DFT results

Within DFT (PBEsol), the rutile modification of TiO₂ ((101) film strained 50% of the way to the lattice of RuO2, space group P21/c, the ideal rutile cell's axes, single domain at 0 K and fixed strain) (remark: the same calculation in r2SCAN+rVV10 missed its lab check; functionals disagree over twofold along one direction; undoped rutile TiO2 comes out much too soft) is found to have a minimum principal static relative permittivity of 265, a middle eigenvalue of ε_static of 345 and a largest principal static dielectric constant of 810.
Within DFT (PBEsol), the Ruddlesden-Popper form of Ca₂SnO₄ (stress-free, space group Pbca, the ideal Ruddlesden-Popper cell's axes a ≤ b, single domain at 0 K and fixed strain) is found to have a minimum principal static relative permittivity of 12.0, a middle eigenvalue of ε_static of 13.6 and a largest principal static dielectric constant of 14.4.
CaTiO₃ in the perovskite structure with 1 H_i and 1 Ti-site Y per 8 f.u. (lowest-energy configuration found, zero stress, space group P1, pseudocubic axes a ≤ b ≤ c, single-domain response at 0 K and constant strain) was studied in DFT-LDA (remark: the same calculation in r2SCAN+rVV10 missed its lab check; a very soft mode makes the permittivity uncertain along one axis; the cell is polar, so this may be a frozen ferroelectric's response; r2SCAN+rVV10 overestimates undoped CaTiO3's permittivity), where its minimum principal static relative permittivity equals 45.6, its middle eigenvalue of ε_static equals 57.6 and its largest principal static dielectric constant equals 211.
Within r2SCAN+rVV10 with PBEsol's Born charges and ε∞, Sn-substituted perovskite BaTiO₃ (5 Sn on Ti sites per 8 formula units) (one quasi-random cell, stress-free, space group Amm2, pseudocubic axes a ≤ b ≤ c, single domain at 0 K and fixed strain) (remark: this method missed its lab check) is found to have a minimum principal static relative permittivity of 22.7, a middle eigenvalue of ε_static of 24.5 and a largest principal static dielectric constant of 26.3.